When the gas-phase dissociation HfF2(NH2)⁺ → HfF(NH2) + F⁺ is calculated with ωB97M-V//ωB97X-D3(BJ) (remark: not checked against measurements; the spin-orbit correction may lower a closed shell slightly too much), the dissociation energy D_0 is 16.93 eV. We ran ωB97M-V//ωB97X-D3(BJ) on the gas-phase dissociation CH3Br⁻ (in loosely held pieces) → CH2Br + H⁻ (remark: not checked against measurements) and found that its dissociation energy D_0 is 3.96 eV.